Al3NP2 (P3m1) was studied in DFT-PBEsol (remark: without LO-TO splitting), where its highest phonon wavenumber at q = 0 (without LO–TO splitting) equals 667 cm^-1.

A nanosheet of MoSSe (under an in-plane biaxial strain of +2%) was studied in CHGNet 0.3.0 (machine-learned potential) (remark: without LO-TO splitting), where its highest phonon wavenumber at q = 0 (without LO–TO splitting) equals 360 cm^-1.

Pb3Be3S2Se4 (P4mm) was studied in PET-OMat-S (machine-learned potential) (remark: without LO-TO splitting), where its highest phonon wavenumber at q = 0 (without LO–TO splitting) equals 705 cm^-1.

Within DFT (r2SCAN), fluorite-type Al2Cu (Fm-3m) (biaxially strained by -1% in the (001) plane) (remark: without LO-TO splitting) is found to have a highest phonon wavenumber at q = 0 (without LO–TO splitting) of 303 cm^-1.

Zn2SeTe (P3m1) (shear strain of +4.5% between the [11-20] and [1-100] directions) was studied in DFT-PBE (remark: without LO-TO splitting), where its highest phonon wavenumber at q = 0 (without LO–TO splitting) equals 198 cm^-1.

Within MACE-MPA-0 (machine-learned potential), Na3As-type Rb3As (P6_3/mmc) (biaxially strained by -1% in the (0001) plane) (remark: without LO-TO splitting) is found to have a highest phonon wavenumber at q = 0 (without LO–TO splitting) of 104 cm^-1.

Within MACE-MPA-0+D3(BJ) (machine-learned potential), La2Se2HI (Pmm2) (remark: without LO-TO splitting) is found to have a highest phonon wavenumber at q = 0 (without LO–TO splitting) of 1171 cm^-1.

Rb3BrI2 (P-3m1) was studied in WC (remark: without LO-TO splitting), where its highest phonon wavenumber at q = 0 (without LO–TO splitting) equals 100 cm^-1.

PbCaRu2O6 (I-42m) was studied in MACE-MPA-0 (machine-learned potential) (remark: without LO-TO splitting), where its highest phonon wavenumber at q = 0 (without LO–TO splitting) equals 582 cm^-1.

Ta2Mo3Co3 (Amm2) was studied in PET-OMat-S (machine-learned potential) (remark: without LO-TO splitting), where its highest phonon wavenumber at q = 0 (without LO–TO splitting) equals 246 cm^-1.

Within PET-MAD-S 1.6+D3(BJ) (machine-learned potential), Mo2S2SeTe (P3m1) (under uniaxial strain of -2% in the [0001] direction) (remark: without LO-TO splitting) is found to have a highest phonon wavenumber at q = 0 (without LO–TO splitting) of 433 cm^-1.

Cd4S3Te (P3m1) (-3.6% biaxial strain parallel to (0001), zero out-of-plane strain) was studied in PET-MAD-S 1.6 (machine-learned potential) (remark: without LO-TO splitting), where its highest phonon wavenumber at q = 0 (without LO–TO splitting) equals 320 cm^-1.

Na3Li3Sb2 (P3m1) was studied in DFT-PBE (remark: without LO-TO splitting), where its highest phonon wavenumber at q = 0 (without LO–TO splitting) equals 307 cm^-1.

InGa3As3Bi (Amm2) was studied in DFT-PBEsol (remark: without LO-TO splitting), where its highest phonon wavenumber at q = 0 (without LO–TO splitting) equals 247 cm^-1.

Within MACE-MPA-0 (machine-learned potential), LaCu3S3 (R-3) (remark: without LO-TO splitting) is found to have a highest phonon wavenumber at q = 0 (without LO–TO splitting) of 299 cm^-1.

Within DFT-PBEsol, Ca2PbZrO6 (Fm-3m) (remark: without LO-TO splitting) is found to have a highest phonon wavenumber at q = 0 (without LO–TO splitting) of 831 cm^-1.

CaCd2PSb (P3m1) was studied in MACE-MPA-0 (machine-learned potential) (remark: without LO-TO splitting), where its highest phonon wavenumber at q = 0 (without LO–TO splitting) equals 194 cm^-1.

InGaSSe (P-6m2) was studied in MACE-MPA-0+D3(BJ) (machine-learned potential) (remark: without LO-TO splitting), where its highest phonon wavenumber at q = 0 (without LO–TO splitting) equals 302 cm^-1.

Within MACE-MPA-0 (machine-learned potential), BiPb2TaO6 (Fm-3m) (remark: without LO-TO splitting) is found to have a highest phonon wavenumber at q = 0 (without LO–TO splitting) of 801 cm^-1.

Within DFT-PBE, RuSi2 (Fm-3m) (same cell size and shape as CoSi2) (remark: without LO-TO splitting) is found to have a highest phonon wavenumber at q = 0 (without LO–TO splitting) of 384 cm^-1.

Within DFT-PBE, a sheet of Hf2S3Se (+1.5% uniaxial strain in its plane, at right angles to a shortest lattice vector) (remark: without LO-TO splitting) is found to have a highest phonon wavenumber at q = 0 (without LO–TO splitting) of 310 cm^-1.

LiGaS2 (P3m1) was studied in MACE-MPA-0 (machine-learned potential) (remark: without LO-TO splitting), where its highest phonon wavenumber at q = 0 (without LO–TO splitting) equals 440 cm^-1.

WCoGe2Si2 (P4/mmm) was studied in MACE-MPA-0 (machine-learned potential) (remark: without LO-TO splitting), where its highest phonon wavenumber at q = 0 (without LO–TO splitting) equals 302 cm^-1.

AlB2-type NbB2 was studied in DFT (r2SCAN) (remark: without LO-TO splitting), where its highest phonon wavenumber at q = 0 (without LO–TO splitting) equals 785 cm^-1.

Within PET-OMAD-S (machine-learned potential), Y5Bi3 (P6_3/mcm) (remark: without LO-TO splitting) is found to have a highest phonon wavenumber at q = 0 (without LO–TO splitting) of 204 cm^-1.

Within EAM (force field), PdNi3 (P4/mmm) (remark: without LO-TO splitting) is found to have a highest phonon wavenumber at q = 0 (without LO–TO splitting) of 289 cm^-1.

PtSe (P42/mmc) (on the lattice of PtS) was studied in DFT-PBEsol (remark: without LO-TO splitting), where its highest phonon wavenumber at q = 0 (without LO–TO splitting) equals 369 cm^-1.

Co2PBr (P-6m2) (biaxially strained by -0.5% in the (0001) plane) was studied in DFT-PBE (remark: without LO-TO splitting), where its highest phonon wavenumber at q = 0 (without LO–TO splitting) equals 407 cm^-1.

Within PET-MAD-S 1.6 (machine-learned potential), CsCl-type InY (same cell size and shape as MgY) (remark: without LO-TO splitting) is found to have a highest phonon wavenumber at q = 0 (without LO–TO splitting) of 115 cm^-1.

Within PET-OMat-S (machine-learned potential), PrBC (I4mm) (remark: without LO-TO splitting) is found to have a highest phonon wavenumber at q = 0 (without LO–TO splitting) of 1430 cm^-1.

1T-NiTe2 (P-3m1) (biaxially strained by -1% in the (0001) plane) was studied in DFT (LDA) (remark: without LO-TO splitting), where its highest phonon wavenumber at q = 0 (without LO–TO splitting) equals 230 cm^-1.

In2S2Te (I4/mmm) was studied in PET-MAD-S 1.6 (machine-learned potential) (remark: without LO-TO splitting), where its highest phonon wavenumber at q = 0 (without LO–TO splitting) equals 260 cm^-1.